Compound & Space group & System & Functional & Remark & Result \\
\hline
bilayer of GaSe-type GaInSe2 (Se-Ga-In-Se from the bottom) on ZrSe2 sliding from AbC AccA to AbC BaaB stacking & - & sites lettered from the bottom, anions in capitals, strained to a common lattice & r2SCAN+rVV10 & not checked against measurements & interlayer binding energy (in AbC AccA stacking) 16.01 meV/Å²; sliding barrier out of AbC AccA stacking 21.58 meV per unit cell; areal sliding barrier from AbC AccA stacking 1.697 meV/Å²; E_barrier for interlayer sliding out of AbC BaaB stacking 8.39 meV per unit cell \\
a shorted capacitor of polar (Pca21) Hf0.5Zr0.5O2 (001) between O-ended RuO2(100) electrodes & - & 8 cation planes thick, ordered alloy, rutile RuO2 strained to fit the film, abrupt single-domain model, polarization counted from cubic fluorite, with 1 O removed for each outermost cation at its top interface, polarized toward the top interface & LDA on r2SCAN+rVV10 geometries & not checked against measurements; an electrode reconstructed; an energy is sensitive to spin; the reference film became distorted at an interface; includes any change in the interface's reconstruction & relative formation energy ΔEf (stoichiometric interface as zero, O2 reservoir at 0 K, uncorrected) 3.44 eV per O removed \\
ZrC & Fm-3m & interstitial F, F takes a site of C and pushes that atom out, under 1 bar each of HF and H2, if no compound forms & PBEsol on rescaled r2SCAN geometries & not checked against measurements & log10 of the fluorine solubility (atoms per host atom) at 100 °C -31.7; log10 of the fluorine solubility (atoms per host atom) at 400 °C -19.1; log10 of the fluorine solubility (atoms per host atom) at 800 °C -13.1 \\
amorphous In-Zn-O with In:Zn = 1:2 & - & In atom (bonded to 6 O; 3.98 Å from the defect) at an O vacancy (charge +2; the missing O was bonded to 2 In and 1 Zn; nearest metals In at 2.1 Å, Zn at 2.2 Å, In at 2.3 Å, Zn at 2.6 Å and Zn at 3.2 Å) & LAK on r2SCAN geometries & such values missed their lab check, which had only other elements; a learned potential made the glass & C_Q(¹¹⁵In) -155 MHz \\
CoF2 surface with (110) orientation & - & top Co atom (originally bonded to 5 F) carrying 2 acac (the surface has 2 F fewer), 1.25 nm² cell & r2SCAN+rVV10 & crowded by its periodic images & Bader charge q of the cobalt atom 1.50 e; Q_Bader(ligands, total) -1.36 e; outward relaxation of the Co atom 0.20 Å; d_min(Co–surface) 2.03 Å; remaining back-bond count of the Co atom to the surface 4 \\
intermediate in the gas-phase exchange of ligands between HfI4 and Al(C2H5)3 to give Hf(C2H5)I3 and Al(C2H5)2I & - & singlet, with both the old and the new bonds & ωB97X-D3(BJ) & - & r(Hf–I) of the scissile bond 2.93 Å; Hf-I Mayer bond order (bond broken by the reaction) 0.65; r(Al–C) of the scissile bond 2.02 Å; Al-C Mayer bond order (bond broken by the reaction) 0.69; Hf–C distance (bond formed in the reaction) 2.57 Å; Mayer bond order (MBO) of the Hf–C bond created during the reaction 0.43 \\
monoclinic HfO2 & - & defect pair of In substituting for Hf and Nb substituting for Hf (InHf–NbHf), net spin 0 μB at charge 0 and 1 μB at charge -1 & HSE06 + one-dimensional multiphonon theory & such values missed their lab check badly, and real capture can be far faster & electron capture cross-section σn at 300 K via direct multiphonon emission, defect charge q = 0 before capture 5.2e-16 cm²; electron capture cross-section σn at 150 K via direct multiphonon emission, defect charge q = 0 before capture 4.9e-16 cm²; electron capture cross-section σn at 450 K via direct multiphonon emission, defect charge q = 0 before capture 7.1e-16 cm²; electron trapping coefficient at 300 K via direct multiphonon emission, trap charge state 0 prior to capture 4.9e-09 cm³/s; thermal activation energy of σn near 300 K, electron capture at q = 0 0.01 eV \\
amorphous mixed oxide of indium, gallium and zinc in the atomic proportions 5:1:3 & - & O atom (bonded to 2 In and 2 Zn; 3.70 Å from the defect) at interstitial H (charge +1; as a hydroxyl; nearest metals In at 2.6 Å, In at 2.6 Å, In at 2.7 Å, In at 2.7 Å and In at 2.8 Å) & HSE06 on r2SCAN geometries & such values missed their lab check; a learned potential made the glass & nuclear quadrupole coupling constant C_Q of ¹⁷O 3.23 MHz \\
Ga vacancy near the interface of coherently strained In0.5Ga0.5As on InP(001) & - & 5.2 Å into the In0.5Ga0.5As from interface 1, at a site bonded to 4 As & HSE06 & one site in one model; this method missed its lab check & isotropic As-75 hyperfine coupling constant of the atom with the largest spin density, charge state -2 302.9 MHz \\
H interstitial in amorphous In-Ga-Zn-O (In:Ga:Zn = 4:1:1) & - & 174-atom sample no. 7 & HISS + transition-state theory with r2SCAN prefactors & a learned potential made the glass; the activation energy is too high, to judge by measurements; corrected for the glass's own relaxation & log10 of the defect diffusivity in cm²/s, charge +1, 100 °C -15.7; log10 of the defect diffusivity in cm²/s, charge +1, 200 °C -12.6; log10 of the defect diffusivity in cm²/s, charge +1, 300 °C -10.6; log10 of the defect diffusivity in cm²/s, charge +1, 400 °C -9.2 \\
RuAl & Pm-3m & randomly placed Si atoms on Al sites, 6.1 per 100 lattice sites, or 12% of the Al sites, atoms at rest, averaged over directions & PBEsol + Kubo-Greenwood & - & electrical resistivity in the T → 0 limit 2.8 μΩ cm; specific residual resistivity of the defects ρ0/c 0.46 μΩ cm per % of sites \\
α-quartz GeO2 & P3121 & C on O's site next to a vacancy of O, in the lowest form on its migration path & PBEsol & a rival form or path lies close; not checked against measurements & defect relaxation volume in charge state -2 at EF = E_VBM -15.8 Å³; relaxation volume at charge -2, Fermi level at the bottom of the conduction band -25.7 Å³ \\